Calculated properties

When the (112̄0) facet of moncheite (PtTe₂) (4.1 Å thick) is calculated with PBEsol (remark: doubtful: it includes the strain energy of another functional's geometry), the γ_surf is 0.7 J/m^2.
We ran PBEsol on the Al₂Ti₄CN(101̄0) surface [P3̄m1] (13.0 Å thick) and found that its γ_surf is 2.8 J/m^2.
We ran PBE on the (101) surface of β-Sn [I41/amd] (17.0 Å film) and found that its γ_surf is 0.4 J/m^2. When Sn (I41/amd) is measured, the mean surface energy is 0.68 J/m² (polycrystal).
When the Al₂PAs(112̄0) surface [P3m1] (3.9 Å thick) is calculated with PBEsol, the γ_surf is 0.7 J/m^2.
We ran PBE on the intermetallic PdNi₂(100) surface [Immm] (4.0 Å thick) and found that its γ_surf is 1.9 J/m^2.
We ran r2SCAN on the (100) facet of strontium copper antimonide (SrCu₂Sb₂) [P4/nmm] (6.8 Å thick) (remark: doubtful: it includes the strain energy of another functional's geometry) and found that its γ_surf is 0.6 J/m^2.
When the (112̄0) facet of palladium platinum telluride (PdPtTe₂) [R3m] (8.0 Å thick) is calculated with PBEsol, the γ_surf is 0.8 J/m^2.
When the (010) facet of silver sulfide (Ag₂S) [Cmcm] (3.5 Å thick) is calculated with PBE (remark: doubtful: it includes the strain energy of another functional's geometry), the γ_surf is 0.1 J/m^2.
We ran MEAM (force field) on the (11-20) surface of MnFeNi [P3m1] (4.9 Å film) and found that its γ_surf is 1.9 J/m^2.
When the (11-20) surface of RbLaS2 [R-3m] (8.5 Å film) is calculated with PBEsol, the γ_surf is 0.6 J/m^2.
When the In₄NP₂As(112̄0) surface [R3m] (8.1 Å thick) is calculated with RPBE (remark: doubtful: it includes the strain energy of another functional's geometry), the γ_surf is 0.3 J/m^2.
When the (112̄0) facet of cesium tin fluoride (Cs₂SnF₆) [P3̄m1] (6.3 Å thick) is calculated with PBEsol, the γ_surf is 0.3 J/m^2.
When the rocksalt CdO(110) surface (11.8 Å thick) is calculated with MACE-MPA-0 (machine-learned potential), the γ_surf is 1.1 J/m^2. Measurements on CdO (Fm-3m) find a mean surface energy of 0.5 J/m² (rough surface enthalpy from heat of dissolution of powder, heat of solution calorimetry).
We ran PBEsol on the (010) facet of iron cobalt boride (FeCoB) [Ima2] (5.0 Å thick) and found that its γ_surf is 3.6 J/m^2.
We ran PBEsol on the D019 Co₃Nb(101̄0) surface (9.0 Å thick) (remark: doubtful: it includes the strain energy of another functional's geometry) and found that its γ_surf is 3.1 J/m^2.
When the (010) surface of In2GaAl2P5 [Cm] (6.0 Å film) is calculated with PBEsol (remark: doubtful: it includes the strain energy of another functional's geometry), the γ_surf is 0.9 J/m^2.
When the (112̄0) facet of tungsten molybdenum nitride (WMoN₂) [P3m1] (7.3 Å thick) is calculated with r2SCAN, the γ_surf is 1.4 J/m^2.
We ran PBE on the NbHfCN(112̄0) surface [R3m] (8.0 Å thick) and found that its γ_surf is 2.9 J/m^2.
We ran LDA on the (010) surface of HfZrO4 [P21/m] (3.6 Å film) (remark: doubtful: it includes the strain energy of another functional's geometry) and found that its γ_surf is 1.3 J/m^2.
We ran PBE on the (100) facet of copper sulfide (CuS₂) [Pnnm] (7.1 Å thick) and found that its γ_surf is 0.4 J/m^2.
We ran PBE on the (0001) surface of hcp Rh [P63/mmc] (10.8 Å film) (remark: doubtful: it includes the strain energy of another functional's geometry) and found that its γ_surf is 1.9 J/m^2.
We ran rigid-ion Morse (force field) on the SiGeO₄(010) surface [Cmmm] (15.5 Å thick) and found that its γ_surf is 1.9 J/m^2.
We ran SevenNet-l3i5 (machine-learned potential) on the (100) surface of Li2GeO3 [Cmc21] (4.8 Å film) and found that its γ_surf is 0.6 J/m^2.
We ran r2SCAN on the Al₅PAs₃Sb(112̄0) surface [R3m] (8.1 Å thick) and found that its γ_surf is 0.8 J/m^2.